Q: What does LAK on r2SCAN geometries give for a Zn atom (bonded to 4 O; 3.43 Å from the defect) at interstitial H (charge +1; as a hydroxyl; nearest metals Ga at 2.5 Å, In at 2.7 Å, In at 2.7 Å, In at 2.8 Å and Zn at 3.1 Å) in underdense amorphous InGaZnO$_4$ of density 5.53 g/cm³ (remark: such values missed their lab check; a learned potential made the glass)?
A: The C_Q(⁶⁷Zn) is 25.3 MHz.

Q: What does DFT (r2SCAN) give for a Zn atom (bonded to 4 O; 2.55 Å from the defect) at interstitial H (charge +1; as a hydroxyl; nearest metals Zn at 2.3 Å, Ga at 2.5 Å, Zn at 2.5 Å, In at 2.6 Å and Zn at 2.9 Å) in amorphous In-Ga-Zn oxide (In:Ga:Zn = 1:1:4) (remark: such values missed their lab check; a learned potential made the glass; includes a lasting rearrangement of the glass)?
A: The C_Q(⁶⁷Zn) is 23.0 MHz and the EFG asymmetry parameter η is 0.77.

Task: estimate the DFT (r2SCAN) result for a Zn atom (bonded to 4 O; to 5 O without the defect; 2.61 Å from the defect) at an O vacancy (charge +2; the missing O was bonded to 2 In and 2 Zn; nearest metals In at 2.5 Å, Zn at 2.6 Å, Zn at 2.6 Å, Zn at 2.6 Å and In at 2.7 Å) in amorphous multicomponent oxide with In, Ga and Zn cations in a mole ratio of 5:1:6 (remark: such values missed their lab check; a learned potential made the glass).
Answer: C_Q(⁶⁷Zn) 34.3 MHz and EFG asymmetry parameter η 0.45

Task: estimate the HSE06 on r2SCAN geometries result for a Zn atom (bonded to 4 O; 3.68 Å from the defect) at an O vacancy holding one H (charge -1; as H on metal; the missing O was bonded to 1 Ga and 3 Zn; nearest metals Ga at 1.8 Å, Zn at 1.9 Å, Zn at 2.2 Å, Zn at 2.6 Å and Zn at 3.3 Å) in amorphous In-Ga-Zn oxide (In:Ga:Zn = 1:3:6) (remark: such values missed their lab check; a learned potential made the glass; metals trap two of the electrons, and in HSE06 such forms are almost never as stable as charge +1; the sign means little, as η is near 1).
Answer: C_Q(⁶⁷Zn) -18.9 MHz

Q: What does DFT (r2SCAN) give for a Zn atom (neighbours O at 2.01, 2.02, 2.06 and 2.23 Å; H at 1.78 Å; nearest metal In at 2.97 Å; 1.78 Å from the defect) at interstitial H (charge -1; as H on metal; nearest metals Zn at 1.8 Å, In at 1.9 Å, Ga at 2.7 Å, In at 3.2 Å and Ga at 3.2 Å) in amorphous In-Ga-Zn oxide (In:Ga:Zn = 1:3:2) (remark: such values missed their lab check; a learned potential made the glass; usually not the lowest form at this charge)?
A: The C_Q(⁶⁷Zn) is 19.2 MHz and the EFG asymmetry parameter η is 0.47.

Task: estimate the LAK on r2SCAN geometries result for a Zn atom (bonded to 4 O; 3.14 Å from the defect) at an O vacancy (charge 0; the missing O was bonded to 1 Ga and 3 Zn; nearest metals Zn at 1.5 Å, Ga at 1.7 Å, Zn at 2.0 Å, Zn at 3.1 Å and Zn at 3.2 Å) in gallium zinc oxide (amorphous, 1 Ga per 2 Zn) (remark: such values missed their lab check; a learned potential made the glass).
Answer: C_Q(⁶⁷Zn) -27.4 MHz

Q: What does DFT (r2SCAN) give for a Zn atom (bonded to 4 O; 2.92 Å from the defect) at an O vacancy (charge +2; the missing O was bonded to 2 In and 1 Zn; nearest metals In at 2.3 Å, Zn at 2.3 Å, In at 2.7 Å, Zn at 2.8 Å and Zn at 2.9 Å) in indium zinc oxide (amorphous, 1 In per 3 Zn) (remark: such values missed their lab check; a learned potential made the glass)?
A: The C_Q(⁶⁷Zn) is -23.2 MHz and the EFG asymmetry parameter η is 0.66.

Q: What does LAK on r2SCAN geometries give for a Zn atom (bonded to 4 O at 1.86 to 2.09 Å) in amorphous multicomponent oxide with In, Ga and Zn cations in a mole ratio of 2:1:1 (defect-free, quenched sample 6) (remark: such values missed their lab check; a learned potential made the glass)?
A: The C_Q(⁶⁷Zn) is -36.7 MHz.

Task: estimate the HSE06 on r2SCAN geometries result for a Zn atom (bonded to 4 O; 3.45 Å from the defect) at interstitial H (charge -1; as a hydroxyl; nearest metals Zn at 2.2 Å, In at 2.5 Å, In at 2.7 Å, Ga at 3.3 Å and Ga at 3.3 Å) in amorphous In-Ga-Zn oxide (In:Ga:Zn = 3:1:2) (remark: such values missed their lab check; a learned potential made the glass; the structure isn't a minimum in HSE06; it may ionize in a larger cell; metals trap two of the electrons, and in HSE06 such forms are almost never as stable as charge +1; includes a lasting rearrangement of the glass; the sign means little, as η is near 1).
Answer: C_Q(⁶⁷Zn) 23.7 MHz

Q: What does HSE06 on r2SCAN geometries give for a Zn atom (bonded to 4 O; 3.90 Å from the defect) at interstitial H (charge -1; as a hydroxyl; nearest metals Zn at 2.5 Å, Ga at 2.6 Å, Zn at 2.6 Å, Zn at 2.6 Å and Zn at 2.6 Å) in amorphous Ga-Zn oxide (Ga:Zn = 1:1) (remark: such values missed their lab check; a learned potential made the glass; it may ionize in a larger cell; metals trap two of the electrons, and in HSE06 such forms are almost never as stable as charge +1; includes a lasting rearrangement of the glass)?
A: The C_Q(⁶⁷Zn) is -31.2 MHz.

Q: What does LAK on r2SCAN geometries give for a Zn atom (bonded to 4 O; 4.00 Å from the defect) at interstitial H (charge +1; as a hydroxyl; nearest metals Zn at 2.2 Å, Zn at 2.5 Å, Zn at 2.5 Å, In at 2.7 Å and Zn at 3.1 Å) in amorphous In-Ga-Zn oxide (In:Ga:Zn = 1:1:2) (remark: such values missed their lab check; a learned potential made the glass)?
A: The C_Q(⁶⁷Zn) is 20.6 MHz.

Task: estimate the LAK on r2SCAN geometries result for a Zn atom (neighbours O at 1.88 and 1.96 Å; H at 1.59 Å; nearest metal Zn at 2.66 Å; 1.59 Å from the defect) at an O vacancy holding two H (charge +2; as one H on metal and a hydroxyl; the missing O was bonded to 1 In and 2 Zn; nearest metals Zn at 1.9 Å, In at 2.2 Å, Zn at 2.4 Å, In at 3.1 Å and Zn at 3.6 Å) in amorphous multicomponent oxide with In, Ga and Zn cations in a mole ratio of 2:1:3 (remark: such values missed their lab check; a learned potential made the glass).
Answer: C_Q(⁶⁷Zn) 54.3 MHz and EFG asymmetry parameter η 0.42

Task: estimate the DFT (r2SCAN) result for a Zn atom (with a share of the trapped electrons; neighbours O at 1.99, 1.99 and 2.04 Å; nearest metal Ga at 2.41 Å; 4.89 Å from the defect) at an O vacancy holding one H (charge -1; as H on metal; the missing O was bonded to 1 Ga and 2 Zn; nearest metals Zn at 1.8 Å, Zn at 2.1 Å, Zn at 2.7 Å, Zn at 2.7 Å and Ga at 2.9 Å) in amorphous Ga-Zn oxide (Ga:Zn = 1:5) (remark: such values missed their lab check; a learned potential made the glass; metals trap two of the electrons, and in HSE06 such forms are almost never as stable as charge +1).
Answer: C_Q(⁶⁷Zn) -12.6 MHz and EFG asymmetry parameter η 0.64

Q: What does LAK on r2SCAN geometries give for a Zn atom (bonded to 5 O; 3.62 Å from the defect) at an O vacancy holding two H (charge 0; as two H on metals; the missing O was bonded to 2 In and 2 Ga; nearest metals Ga at 1.7 Å, Ga at 2.2 Å, In at 2.4 Å, In at 2.4 Å and Zn at 3.6 Å) in amorphous multicomponent oxide with In, Ga and Zn cations in a mole ratio of 4:2:3 (remark: such values missed their lab check; a learned potential made the glass)?
A: The C_Q(⁶⁷Zn) is 9.1 MHz.